Calculated properties

[PBEsol ΔSCF on r²SCAN+rVV10 geometries] F/a-SiO2 at 4.1 F atoms nm⁻², N atom (bonded to 3 C; one of 2 alike) of intact adsorbed 1,3-dimethylimidazol-2-ylidene, 0.69 nm⁻² coverage (remark: not checked against measurements; one small patch, and a learned potential made the glass; the surface is metastable, as it has a lower form): N 1s CLS relative to N with 3 C neighbors in the gaseous NHC IMe = 1.36 eV
[r²SCAN ΔSCF on r²SCAN+rVV10 geometries] bare Rh(111), N atom (bonded to H, and to 3 Rh of the surface) of intact adsorbed NH, coverage 1.01 per nm² (remark: not checked against measurements): XPS chemical shift of N 1s vs. N bonded to 3 H in NH3(g) (adsorbate-free surface work function added) = -2.78 eV, initial-state N 1s binding energy shift (vs. N bound to 3 H in gaseous NH3, work function of the adsorbate-free surface added) = 2.79 eV, final-state (FS) term of the N 1s CLS (ref. N bound to 3 H in NH3 gas, adsorbate-free surface WF added) = -5.57 eV
[r²SCAN ΔSCF on r²SCAN+rVV10 geometries] hydroxylated anatase TiO2(001) surface (4.7 terminal OH/nm²), N atom (in H3N2; bonded to H and N, and to Ti of the surface; accepting an H bond from O) of the adsorbed product of the step OH* + N2H4 → NHNH2* + H2O, 0.78 nm⁻² coverage (remark: not checked against measurements; the real surface's full reconstruction is left out; the product may have lower forms): N 1s BE shift (reference: N attached to N and 2 H in N2H4 vapor) = -1.20 eV, initial-state contribution to the N 1s core-level shift relative to N bonded to 2 H and N in gas-phase N2H4 = 1.64 eV, final-state contribution to the N 1s core-level shift relative to N bonded to 2 H and N in gas-phase N2H4 = -2.84 eV
[PBEsol ΔSCF on r²SCAN+rVV10 geometries] HfO2(001) (monoclinic, clean surface), N atom (bonded to N and O) of intact adsorbed N2O, 0.95 nm⁻² coverage (remark: not checked against measurements; the surface is metastable, as it has a lower form; less sure, as electrons probably drifted into a level that the hole pulls down): core-level N 1s binding-energy shift (relative to N bonded to N and O in gaseous N2O) = -5.39 eV
[HSE06 ΔSCF] SiO2 on the polar faces of GaN, N atom (bonded to 4 Ga at 1.93 to 1.95 Å; 3.1 Å from the defect's centre; 1.4 Å into the GaN from the interface at the Ga face (0001) of GaN) at an N vacancy (charge +1; 3.9 Å into the GaN from the interface at the Ga face (0001) of GaN) in a stack (remark: atoms' shifts narrowly missed their lab check; one small model of the interface): XPS binding-energy shift of N 1s from the same atom's defect-free value = 0.40 eV
[r²SCAN ΔSCF on r²SCAN+rVV10 geometries] β-Si3N4 (0001) facet functionalized with NH2 at 6.0/nm² and NH at 6.0/nm², N atom (in a molecule with no bond to the surface; bonded to C and W; one of 2 alike) of intact adsorbed W(NtBu)2(NMe2)2, 0.67 nm⁻² coverage (remark: not checked against measurements): core-level N 1s binding-energy shift (relative to N bonded to C and W in gaseous W(NtBu)2(NMe2)2) = -0.72 eV, initial-state part of the N 1s shift (relative to N bonded to C and W in gaseous W(NtBu)2(NMe2)2) = -0.04 eV, final-state (screening) part of the N 1s shift (relative to N bonded to C and W in gaseous W(NtBu)2(NMe2)2) = -0.68 eV
[PBEsol ΔSCF on HSE06 geometries] Si3N4/GaN stack with interfaces on the polar GaN faces, N atom (bonded to 1 H at 1.02 Å and 3 Ga at 1.93 to 1.95 Å; bonded to the added H; 0.9 Å into the GaN from the interface at the N face (000-1) of GaN) at interstitial H (charge +1; 0.2 Å into the amorphous Si3N4 from the interface at the N face (000-1) of GaN) in a stack (remark: atoms' shifts narrowly missed their lab check; one small model of the interface): shift in the nitrogen 1s core-electron binding energy from its mean inside the pristine GaN = 1.33 eV, N 1s core-level shift in the initial-state approximation, relative to the average for atoms inside the GaN in the absence of the defect = 0.79 eV, screening contribution to the N 1s core-level shift, referenced to the average inside the GaN without the defect = 0.54 eV
[r²SCAN ΔSCF on r²SCAN+rVV10 geometries] clean Pt(111), N atom (in C2H6N; bonded to 2 C, and to 2 Pt of the surface) of the adsorbed product of the step SiMe3* → SiMe2* + Me* (earlier: SiMe3(NMe2) dissociates at its bond to NMe2), 0.94 nm⁻² coverage (remark: not checked against measurements; the program warned about the relaxation's electronic state; the product may have lower forms): core-level N 1s binding-energy shift (relative to N bonded to 2 C and Si in gaseous SiMe3(NMe2), after adding the adsorbate-free surface's work function) = 0.55 eV, initial-state contribution to ΔEB(N 1s), referred to the vacuum level by adding the adsorbate-free slab's work function, relative to the N site with one Si and 2 C neighbors in (CH3)3SiN(CH3)2(g) = 4.30 eV, final-state contribution to the N 1s core-level shift relative to N bonded to 2 C and Si in gas-phase SiMe3(NMe2) (work function of the adsorbate-free surface added) = -3.75 eV